4H-SiC in P63mc, O interstitial adjacent to an O interstitial (O(i)–O(i)), 4H, q = 0, C site (4 × Si at 1.88–1.90 Å) / r2SCAN meta-GGA / Bader charge of C (one atom 0.9 Å from the defect's centre): -0.28 e / Bader charge of Si (one atom 1.5 Å from the defect's centre): 2.86 e / Bader charge of Si (mean over 2 atoms 2.4 Å from the defect's centre): 2.74 e / Bader charge of C (mean over 2 atoms 2.6 Å from the defect's centre): -2.71 e / Bader charge of Si (one atom 2.7 Å from the defect's centre): 2.84 e / Bader charge of C (one atom 2.9 Å from the defect's centre): -2.71 e
hydroxylated hexagonal La2O3(0001), with 10.0 OH per nm², C atom (in C6H18HfN3; bonded to 3 H and N; one of 6 alike) of the adsorbed product of the step O-H* + Hf(NMe2)4 → O-Hf(NMe2)3* + HNMe2, coverage 0.83 per nm² / r2SCAN on r2SCAN+rVV10 geometries (remark: one of several forms of this termination; the surface is metastable, as it has a lower form; the product may have lower forms; a little less sure, as it converged slowly) / Bader charge of C (with the core hole, counting its charge): -0.76 e / adsorbate's gain of Bader electrons with the core hole (which overstates the charge transfer): 0.11
clean NiAl(110) surface, C atom (bonded to O, and to Ni of the surface) of intact adsorbed CO, adsorbed at an areal density of 1.08/nm² / r2SCAN on r2SCAN+rVV10 geometries / Bader charge of C (ground state): 0.89 e / Bader charge of C (with the core hole, counting its charge): 0.19 e / adsorbate's gain of Bader electrons with the core hole (which overstates the charge transfer): 1.09
(0001) surface of β-Si3N4 with NH2 and NH coverages of 6.0 and 6.0 nm⁻², C atom (in CH3; bonded to 3 H, and to N of the surface) of reacted CH2 (turned into CH3 (with H from the slab, on N)), adsorbed at an areal density of 0.67/nm² / r2SCAN on r2SCAN+rVV10 geometries (remark: other products may be lower) / Bader charge of C (ground state): 0.43 e / Bader charge of C (with the core hole, counting its charge): -0.75 e / adsorbate's gain of Bader electrons with the core hole (which overstates the charge transfer): 0.67
Si0.5Ge0.5(100)-(2×1), with one H on each dimer atom, C atom (bonded to H, C and N; one of 2 alike) of intact adsorbed 1,3-dimethylimidazol-2-ylidene, coverage 0.82 per nm² / r2SCAN on r2SCAN+rVV10 geometries (remark: one random arrangement of the alloy; at best metastable, as a reacted form is lower; a bond of the surface opens; less sure, as electrons probably drifted into a level that the hole pulls down) / Bader charge of C (with the core hole, counting its charge): -0.78 e / adsorbate's gain of Bader electrons with the core hole (which overstates the charge transfer): 0.30
clean Co(0001), C atom (in C2H5; bonded to 3 H and C) of reacted GaEt3 (split into C4H10Ga (on Co) and C2H5 (on Co)), adsorbed at an areal density of 1.19/nm² / r2SCAN on r2SCAN+rVV10 geometries (remark: other products may be lower) / Bader charge of C (ground state): -0.02 e / Bader charge of C (with the core hole, counting its charge): -1.11 e / adsorbate's gain of Bader electrons with the core hole (which overstates the charge transfer): 0.57
pristine (001) facet of C54-type TiSi2, C atom (bonded to 3 H and Ga) of intact adsorbed GaMe3, adsorbed at an areal density of 0.64/nm² / r2SCAN on r2SCAN+rVV10 geometries (remark: the thin slab distorts; the surface is metastable, as it has a lower form; at best metastable, as a reacted form is lower) / Bader charge of C (ground state): -0.41 e / Bader charge of C (with the core hole, counting its charge): -1.23 e / adsorbate's gain of Bader electrons with the core hole (which overstates the charge transfer): 0.45
Ru(0001), with a quarter layer of O in hcp hollows (2×2), C atom (bonded to 4 C) of intact adsorbed tBuCOOH, coverage 0.99 per nm² / r2SCAN on r2SCAN+rVV10 geometries / Bader charge of C (ground state): 0.11 e